First-principles data

SCAN gives AlGa3N2AsSb in Pmm2 (remark: doubtful: it includes the strain energy of another functional's geometry) a mixing enthalpy with respect to Pmm2 Al4N2AsSb and Pmm2 Ga4N2AsSb of 43.27 meV atom⁻¹. HSE predicts that Al3GaN2AsSb in Pmm2, orthorhombic (remark: doubtful: the cell and its end members may not have kept one structure) has a mixing enthalpy with respect to Pmm2 Al4N2AsSb and Pmm2 Ga4N2AsSb of -103.0 meV atom⁻¹.